{"formula": "amorphous indium-zinc oxide (1:3 In:Zn)", "case": "H atom (neighbours Zn at 1.63 Å (which has 3 O), Zn at 1.66 Å (3 O); nearest O at 2.32 and 2.59 Å) at an O vacancy with one H 3.4 Å away (charge -1; as H on metal; the missing O was bonded to 4 Zn; the metals nearest to the vacant site are In at 1.8 Å, Zn at 1.9 Å, Zn at 1.9 Å, Zn at 2.7 Å and Zn at 3.1 Å)", "xc": "LAK on r²SCAN geometries", "remark": "such values missed their lab check, which had only other elements; a learned potential made the glass; it may ionize in a larger cell; metals trap two of the electrons, and in HSE06 such forms are almost never as stable as charge +1", "nuclear quadrupole coupling constant C_Q of ²H [MHz]": 0.075, "electric-field-gradient (EFG) asymmetry η": 0.44}